DFT results

KSbP2Se6 (P2_1) by r2SCAN+rVV10 -> wavenumber of the lowest optical phonon at the Γ point 41 cm^-1, highest Γ-point phonon frequency including LO–TO splitting 529 cm^-1, mean infrared-active phonon frequency 83 cm^-1
Rb2TeSe4 (C2/m) by r2SCAN+rVV10 -> wavenumber of the lowest optical phonon at the Γ point 41 cm^-1, highest Γ-point phonon frequency including LO–TO splitting 256 cm^-1
RbK2Ba3P3 (Amm2) by r2SCAN+rVV10 -> wavenumber of the lowest optical phonon at the Γ point 45 cm^-1, highest Γ-point phonon frequency including LO–TO splitting 255 cm^-1, mean infrared-active phonon frequency 64 cm^-1
K2BaBr4 (I-42d) by r2SCAN+rVV10 -> wavenumber of the lowest optical phonon at the Γ point 49 cm^-1, highest Γ-point phonon frequency including LO–TO splitting 166 cm^-1, mean infrared-active phonon frequency 90 cm^-1
K2BaSnS4 (Cm) by r2SCAN+rVV10 -> wavenumber of the lowest optical phonon at the Γ point 68 cm^-1, highest Γ-point phonon frequency including LO–TO splitting 358 cm^-1
PbGe2S3 (P2_1/c) by r2SCAN+rVV10 -> wavenumber of the lowest optical phonon at the Γ point 32 cm^-1, highest Γ-point phonon frequency including LO–TO splitting 331 cm^-1
As2Te2S (P2_1/c) by r2SCAN+rVV10 -> wavenumber of the lowest optical phonon at the Γ point 26 cm^-1, highest Γ-point phonon frequency including LO–TO splitting 363 cm^-1
TlAuCl4 (C2/c) by r2SCAN+rVV10 -> wavenumber of the lowest optical phonon at the Γ point 24 cm^-1, highest Γ-point phonon frequency including LO–TO splitting 360 cm^-1
TlTaBr8 (P-1) by r2SCAN+rVV10 -> wavenumber of the lowest optical phonon at the Γ point -7 cm^-1, highest Γ-point phonon frequency including LO–TO splitting 251 cm^-1
ThGeTe (I4/mmm) by r2SCAN+rVV10 -> wavenumber of the lowest optical phonon at the Γ point -101 cm^-1, maximum phonon frequency ω_max at the Gamma point (no NAC) 193 cm^-1
CsAgTe (P4/nmm) by r2SCAN+rVV10 -> wavenumber of the lowest optical phonon at the Γ point 19 cm^-1, highest Γ-point phonon frequency including LO–TO splitting 119 cm^-1
NbS2Br2 (C2/m) by r2SCAN+rVV10 -> wavenumber of the lowest optical phonon at the Γ point 69 cm^-1, highest Γ-point phonon frequency including LO–TO splitting 595 cm^-1
InTeCl (C2/m) by r2SCAN+rVV10 -> wavenumber of the lowest optical phonon at the Γ point 40 cm^-1, highest Γ-point phonon frequency including LO–TO splitting 311 cm^-1
Na2SiO3 (Cc) by r2SCAN+rVV10 -> wavenumber of the lowest optical phonon at the Γ point 89 cm^-1, highest Γ-point phonon frequency including LO–TO splitting 1096 cm^-1
Ca(ClO2)2 (P-1) by r2SCAN+rVV10 -> wavenumber of the lowest optical phonon at the Γ point 80 cm^-1, highest Γ-point phonon frequency including LO–TO splitting 893 cm^-1
KSnCl3 (R3c) by r2SCAN+rVV10 -> wavenumber of the lowest optical phonon at the Γ point 47 cm^-1, highest Γ-point phonon frequency including LO–TO splitting 269 cm^-1, mean infrared-active phonon frequency 106 cm^-1
Cs2CdPb4 (Imm2) by r2SCAN+rVV10 -> wavenumber of the lowest optical phonon at the Γ point 21 cm^-1, highest Γ-point phonon frequency including LO–TO splitting 151 cm^-1
Cs2Pb3Te3Cl2 (I4/mmm) by r2SCAN+rVV10 -> wavenumber of the lowest optical phonon at the Γ point -30 cm^-1, highest Γ-point phonon frequency including LO–TO splitting 155 cm^-1
LiGeSbTe3 (R3m) by r2SCAN+rVV10 -> wavenumber of the lowest optical phonon at the Γ point 27 cm^-1, highest Γ-point phonon frequency including LO–TO splitting 353 cm^-1
KNa2B3O6 (Cc) by r2SCAN meta-GGA -> wavenumber of the lowest optical phonon at the Γ point 72 cm^-1
Li2MgI4 (I-42m) by r2SCAN+rVV10 -> wavenumber of the lowest optical phonon at the Γ point 42 cm^-1, highest Γ-point phonon frequency including LO–TO splitting 340 cm^-1, mean infrared-active phonon frequency 182 cm^-1
SnGeS3 (Cc) by r2SCAN+rVV10 -> wavenumber of the lowest optical phonon at the Γ point 58 cm^-1, frequency of the highest phonon mode 433 cm^-1
HgVO3 (P-1) by r2SCAN+rVV10 -> wavenumber of the lowest optical phonon at the Γ point 46 cm^-1, highest Γ-point phonon frequency including LO–TO splitting 1019 cm^-1, minimum eigenvalue of the static dielectric tensor 11.39
InSb(P2O7)2 (Pna2_1) by r2SCAN+rVV10 -> wavenumber of the lowest optical phonon at the Γ point 51 cm^-1, highest Γ-point phonon frequency including LO–TO splitting 1300 cm^-1
AgGeBr3 (R3c) by r2SCAN+rVV10 -> wavenumber of the lowest optical phonon at the Γ point 26 cm^-1, highest Γ-point phonon frequency including LO–TO splitting 203 cm^-1, mean infrared-active phonon frequency 40 cm^-1
AuGaCl4 (Cmcm) by r2SCAN+rVV10 -> wavenumber of the lowest optical phonon at the Γ point -44 cm^-1, highest Γ-point phonon frequency including LO–TO splitting 434 cm^-1
AuGa4 (Ccce) by r2SCAN meta-GGA -> wavenumber of the lowest optical phonon at the Γ point 38 cm^-1, maximum phonon frequency ω_max at the Gamma point (no NAC) 196 cm^-1
NaSn4(PO4)3 (R3c) by r2SCAN+rVV10 -> wavenumber of the lowest optical phonon at the Γ point 24 cm^-1, highest Γ-point phonon frequency including LO–TO splitting 1120 cm^-1, mean infrared-active phonon frequency 97 cm^-1
ScSF (C2/m) by r2SCAN+D4 -> wavenumber of the lowest optical phonon at the Γ point 85 cm^-1, highest Γ-point phonon frequency including LO–TO splitting 598 cm^-1
Ba2Zn3Se (R-3m) by r2SCAN+rVV10 -> wavenumber of the lowest optical phonon at the Γ point 40 cm^-1, maximum phonon frequency ω_max at the Gamma point (no NAC) 315 cm^-1
MgIn2Se4 (P-1) by r2SCAN+rVV10 -> wavenumber of the lowest optical phonon at the Γ point 29 cm^-1, highest Γ-point phonon frequency including LO–TO splitting 324 cm^-1
BaMgH2F2 (Cmc2_1) by r2SCAN+rVV10 -> wavenumber of the lowest optical phonon at the Γ point 46 cm^-1, highest Γ-point phonon frequency including LO–TO splitting 1319 cm^-1, mean infrared-active phonon frequency 82 cm^-1